According to r2SCAN meta-GGA, YZnGa (Imm2) (-1% uniaxial strain along [001]) has a D(E) averaged from about 0.2 eV below to about 0.2 eV above EF of 0.569 states/eV per atom.
At the r2SCAN+D3(BJ) level, C10H6Tl2F4N4 (C2/m) (at 3 GPa) shows a distance from nitrogen to the furthest atom in its first coordination sphere of 1.355 Å and a relative change in volume ΔV/V0 of -13.18 %.
According to rev-vdW-DF2, monoclinic tantalum ditelluride (C2/m) (-3% (100) biaxial strain) has a D(E) averaged from about 0.2 eV below to about 0.2 eV above EF of 0.372 states/eV per atom, an E_strain of 12.49 meV atom⁻¹ and a half-trace of the in-plane stress tensor (compression negative) of -2.721 GPa.
At the GGA-PBEsol level, CoInS7Y3 (P63) shows a magnetization M of 0.08 μ_B/atom.
At the r2SCAN meta-GGA level, Ge6Si5C3 (Cm) (+2% uniaxial strain along [001], other dimensions held) shows a calculated band-gap energy of 0.00 eV.
At the r2SCAN+D3(BJ) level, Br (C2/m) (at 2 GPa) shows a calculated band-gap energy of 0.15 eV.
According to PBEsol+DMFT, CaO4Ru (I41/amd) has a long-time d-shell moment in the paramagnet (maximum over sites) of 1.232 Bohr magnetons and a largest instantaneous d-shell magnetic moment of 1.926 Bohr magnetons.
According to MACE-MPA-0 (machine-learned potential), Mn2Fe3Sn3 (Pmmm) (remark: without LO-TO splitting) has an ω_max(Γ) of 220 cm-1.
According to rev-vdW-DF2, CaCoGe2Ru (F222) (ordered F222 structure) has a D(E) averaged from about 0.4 eV below to about 0.4 eV above EF of 0.540 states/eV per atom.
According to r2SCAN meta-GGA, MgO8Sb4 (P-1) has a mh* (harmonic average over directions) of 1.558 m₀ and a median optical transition energy of 5.791 eV.
According to OFR2, C2Cr (P6/mmm) (remark: not the ground state) has a calculated band-gap energy of 0.00 eV.
According to MACE-MPA-0 (machine-learned potential), CuTi3 (Pm-3m) (remark: without LO-TO splitting) has an ω_max(Γ) of 226 cm-1.
At the DFT-LDA level, AgCuIn2 (P-6m2) shows a calculated band-gap energy of 0.00 eV.
At the r2SCAN meta-GGA level, Cd2O8STe (P-4m2) (lattice parameters set to Mg2TeSO8 values) (remark: doubtful) shows a mh* (harmonic average over directions) of 3.158 m₀.
At the HSE06+D3 level, S4ScTa (P2/m) (+1.6% (100) biaxial strain) shows a unit cell dimension a of 5.878 Å, a unit-cell edge length b of 3.587 Å, a unit cell dimension c of 6.297 Å, a volumetric mass density of 4.428 g/cm^3, a mean nearest-neighbour distance of 2.459 Å and a shortest Ta–neighbor distance in the first coordination shell of 2.417 Å.
At the GGA-PBEsol level, Fe2CoPt2Ni3 (Pmmm) shows a volume per atom of 11.9 A^3/atom.